Q: What does r2SCAN+rVV10 give for WNi4 [C2/m]?
A: The magnetic moment is 0.50 μ_B/atom.

Task: estimate the WC result for cubic Ba2CoVO6 [Fm-3m, cubic] (remark: doubtful: the run may have ended in a false, metastable or unconverged electronic or spin state).
Answer: magnetic moment 0.30 μ_B/atom